rev-vdW-DF2 gives SiMe3(NMe2) adsorbed on bare NiSi(010), in the setting Pnma, whose b is the shortest axis (coverage 0.89 per nm², intact) (remark: may include a relaxation of the slab itself; the thin slab distorts; the surface is metastable, as it has a lower form) a d_min(N_ads-Si_surf) of 2.05 Å. PBEsol + Landauer transport predicts that the MnP-type NiSi(010) / about 10 Å of melt-quenched TaN / MnP-type NiSi(010) junction (the lowest in energy of 3 small samples, listed from the bottom up, close-packed rows parallel) (remark: the same calculation in r2SCAN missed its lab check on sharp joins of pure metals; a learned potential made the glass) has a resistance–area product (RA) of 5.12 fΩ m², a R̄ of 74.7 % and a Landauer–Büttiker conductance per unit area of 0.1459 ×10¹⁵ S/m². DFT-PBEsol gives polar o-ZrO2 with 25% of the cations replaced by Sn (stress-free, one quasi-random Zr24Sn8O64 cell, single domain, axis 1 the long one and 3 along the polarization as counted from fluorite) (remark: not checked against measurements) a stiffness tensor element c11 of 160 GPa, a stiffness tensor element c22 of 333 GPa, a stiffness tensor element c33 of 317 GPa, a stiffness tensor element c23 of 95 GPa, a stiffness tensor element c13 of 12 GPa and a stiffness tensor element c12 of 61 GPa. r2SCAN ΔSCF predicts that the H–Ge complex (H_i–Ge_Si) in α-quartz SiO2 (space group P3_221) (charge -1, atom: Ge with 3 O at 1.86 to 1.89 Å, part of the defect) (remark: such values missed their lab check) has a Ge 2p core-level shift with respect to Ge_Si in the 0 charge state of -3.38 eV, an initial-state component of the Ge 2p XPS chemical shift, referenced to germanium substituting for silicon in the 0 charge state of -3.13 eV and a Ge 2p XPS shift due to final-state effects (referenced to germanium substituting for silicon in the 0 charge state) of -0.25 eV. DFT-r2SCAN predicts that a Ga atom (bonded to 4 O; 2.83 Å from the defect) at interstitial H (charge -1; as H on metal; nearest metals Zn at 1.8 Å, In at 1.9 Å, In at 2.8 Å, Ga at 2.8 Å and In at 3.1 Å) in a-InGaZnO4 (low density, 5.24 g/cc) (remark: not checked against measurements; a learned potential made the glass; usually not the lowest form at this charge; without the cell's charged background, about 0.2 eV higher per unit of positive charge; with the core hole its sign may differ) has a ΔEB(Ga 1s, initial state) with respect to the pristine-film Ga average of 0.23 eV and a Ga 1s binding energy shift in the initial-state approximation, relative to the same atom without the defect of 0.10 eV. B2GP-PLYP-D3(BJ)//ωB97X-D3(BJ) gives the gas-phase dissociative electron attachment e⁻ + TiCpCl → TiCl⁻ + Cp (remark: not checked against measurements) a thermochemical reaction threshold ΔE(0 K) of 3.58 eV. r2SCAN on HSE06 geometries gives an interstitial Au atom (Au_i) in c-Si (charge 0, spin 1/2, about Td symmetry, nucleus: Si with 4 Si at 2.36 Å, 7.08 Å from the atom with the most spin, mean of 4 alike) (remark: this charge is never the stable one; probably depends on the cell's size; rough, as it's sensitive to the k-mesh; the isotropic part lacks core polarization) an isotropic part of the ²⁹Si hyperfine tensor of -4.44 MHz and a b(²⁹Si) (A∥ = a + 2b) of -0.03 MHz. CCSD(T)//ωB97X-D3(BJ) predicts that the gas-phase dissociative electron attachment e⁻ + Sb(NH2)2 → Sb(NH2)⁻ + NH2 (remark: not checked against measurements) has a thermochemical reaction threshold ΔE(0 K) of 1.62 eV. PBEsol on r2SCAN+rVV10 geometries gives an isolated slab with 5 metal-atom layers built from bulk P42/nmc ZrO2 in the (101) orientation (indexed on a 3.6 × 3.6 × 5.2 Å cell, with 4 × (O replaced by 2 F) on each face per 45 Å² cell) (remark: not checked against measurements; it may have no barrier to the lower form; only metastable) a surface energy σ (mean of both faces, relative to the crystal and free HF and H2O at 0 K) of -0.75 J m⁻², an E − E_ref (ref.: bulk monoclinic P21/c with isolated HF and H2O at 0 K) of -134.3 meV per cation, a surface reaction energy for HF on the bare film, per O swapped for 2 F with H2O eliminated (negative if downhill) of -1.378 eV and an absolute difference in E_vac between the top and bottom surfaces of 0.00 eV. rev-vdW-DF2 gives CH2CH2OH on the (110) surface of tungsten a d_min(C–W), adsorbate C to surface W of 2.29 Å, a d_min(H–W), adsorbate H to surface W of 2.10 Å, a d_min(O–W), adsorbate O to surface W of 2.21 Å, a maximum C–H bond distance in the adsorbate of 1.15 Å, a d_C–C of the adsorbed species of 1.52 Å and an intramolecular C–O bond length of the adsorbed species of 1.47 Å. DD-RSH-CAM predicts that an interstitial C atom (C_i) in monoclinic ScAl7N8 (space group Cm) (an ordered alloy) has a C–N nearest-neighbour bond length for charge +4 of 1.36 Å, a C–N nearest-neighbour bond length for charge +3 of 1.44 Å, a C–N nearest-neighbour bond length for charge +2 of 1.52 Å, a C–N nearest-neighbour bond length for charge +1 of 1.24 Å, a C–N nearest-neighbour bond length for charge 0 of 1.33 Å and a C–N nearest-neighbour bond length for charge -1 of 1.40 Å. r2SCAN+rVV10 with HSE06 band edges predicts that Sr on In's site in zinc-blende InP (space group F-43m) (in the growth that favours it most, with chemical potentials relative to the elements of -2.46 eV for Sr and -0.47 eV for In) (remark: not checked against measurements) has a defect formation energy at the valence band maximum (q = +1) of 2.40 eV, a defect formation energy at the valence band maximum (q = -1) of 3.02 eV and a defect formation enthalpy with the Fermi energy at midgap of 2.31 eV. DFT-HSE06 predicts that P on O's site in monoclinic HfO2 (space group P21/c) (on the 4e site with 3 Hf + 1 O neighbours at a mean 2.19 Å, with the pure elements as reservoirs) (remark: an unsure finite-size correction; not checked against measurements) has a defect formation energy at the valence band maximum (q = +5) of -5.90 eV. r2SCAN ΔSCF on r2SCAN+rVV10 geometries predicts that a surface Pt atom (bonded to 12 Pt; 3.5 Å below the surface's top heavy atom; one of 16 alike) of Pt(111), with a quarter layer of O in fcc hollows (2×2) has an EB(Pt 4f7/2) (EF = 0, calibrated to one experimental line) of 70.99 eV, a ΔBE(Pt 4f7/2) vs. the substrate peak of -0.07 eV, a Pt 4f7/2 core-level shift excluding final-state screening, relative to the same line of the substrate of -0.04 eV and a final-state (screening) contribution to the Pt 4f7/2 binding energy shift from the substrate line of -0.03 eV. PBE0-D3(BJ)//ωB97X-D3(BJ) gives the reaction LuF2(g) + e⁻ → LuF⁺(g) + F⁻(g) + e⁻ (remark: not checked against measurements) a thermochemical reaction threshold ΔE(0 K) of 9.62 eV. DFT-r2SCAN predicts that monoclinic (P21/c) Hf0.5Zr0.5O2 with Al on 12.5% of the cation sites, Si on 6.25% of the cation sites and compensating vacancies on 3.12% of the O sites (stress-free, one quasi-random Hf13Zr13Al4Si2O62 cell) (remark: not checked against measurements) has a short lattice constant of the pseudocubic cell of 5.086 Å, an intermediate pseudo-cubic cell parameter of 5.122 Å and a longest pseudocubic lattice constant of 5.337 Å. rev-vdW-DF2 gives Hf/N-terminated HfN(100) with an adlayer of F atoms (1.03 nm² cell) (remark: not checked against measurements; the surface itself rearranges; the program warned about an electronic state) a mean formation energy per adsorbate at 13.6 per nm², against F2(g) of -4.56 eV and a mean formation energy per adsorbate at 15.6 per nm², against F2(g) of -4.46 eV. RPBE gives Ag self-diffusion along the Σ17 (410)[001] symmetric tilt grain boundary in fcc Ag (remark: the same calculation in r2SCAN missed its lab check; may depend on the cell's width) an activation energy in the easiest direction minus the bulk value of -0.96 eV. ωB97M-V/C-PCM//B3LYP-D4 predicts that Si–Si bond cleavage by aqueous F⁻ at the (100)-like SiH2-Si edge site of the H-terminated Si10 cage cluster (3 further explicit waters, etchant at 1 mol/L, direct path with no adduct) (remark: this method missed its lab check; the change with temperature is unreliable) has a log₁₀(k_TST/s⁻¹) per bond (80 °C, [etchant] = 1 M) of -2.0. r2SCAN-D4//PBE0-D3(BJ) gives the gas-phase reaction SiI2(CH3)2 → SiI2CH2 + CH4 (remark: the same calculation in ωB97M-V missed its lab check on main-group barriers) a single-step activation enthalpy at 298 K of 364.2 kJ mol⁻¹. optB88-vdW//rev-vdW-DF2 gives the reaction IrO(chd)* → Ir(chd)* + O* on Ir(211) (chd: 1,3-cyclohexadiene) (remark: this method puts whole depositions too far uphill) a ΔEr (each adsorbed species calculated separately) of -0.96 eV. vdW-DF2 predicts that HNEtMe adsorbed on Ru(0001), with a full layer of H in fcc hollows (coverage 0.99 per nm², intact) (remark: not checked against measurements) has an adsorption energy (negative if bound) of -0.44 eV. DFT-r2SCAN predicts that the vacancy–F complex (V_Si–F_C) in 4H-SiC (4H polytype, charge -1, on the Si site with 4 C at 1.88 to 1.89 Å and the C site with 4 Si at 1.88 to 1.90 Å) has a ⟨q_Bader⟩ over 2 Si atoms at 2.4 Å from the defect centre of 2.77 e, a Bader charge of one C atom 2.5 Å from the defect center of -2.62 e, a ⟨q_Bader⟩ over 2 C atoms at 2.6 Å from the defect centre of -2.64 e, a Bader charge of one Si atom 2.7 Å from the defect center of 2.64 e, a ⟨q_Bader⟩ over 2 C atoms at 3.1 Å from the defect centre of -2.74 e and a ⟨q_Bader⟩ over 2 Si atoms at 3.2 Å from the defect centre of 2.75 e. HISS gives one F atom replacing one O atom in amorphous In-Ga oxide (In:Ga atomic ratio 1:1) (mean over sites, Fermi level at the conduction band minimum, against ½F2 and ½O2) (remark: a learned potential made the glass; not checked against measurements; some sites trap no further electrons; some of its traps are shallow in r2SCAN, and may ionise in a larger cell) a formation energy of the defect in the -1 charge state of 0.66 eV.